Computed values

We ran r²SCAN+SOC on conduction electrons in CaF<sub>8</sub>HfLi<sub>2</sub> (I-4, tetragonal) (remark: The electrons are so heavy that they may hop rather than move in bands, which the calculation assumes) and found that its Seebeck coefficient α for a doping density of 1e+18/cm³ at 900 K is -824 μV K⁻¹, its Seebeck coefficient α for a doping density of 1e+19/cm³ at 900 K is -625 μV K⁻¹, its Seebeck coefficient α for a doping density of 1e+20/cm³ at 900 K is -426 μV K⁻¹ and its Seebeck coefficient α for a doping density of 1e+21/cm³ at 900 K is -223 μV K⁻¹.